orthorhombic Rh3Sb4Sr2 in Fmmm, orthorhombic by MACE-MPA-0 (machine-learned potential) → E_form -0.6 eV per atom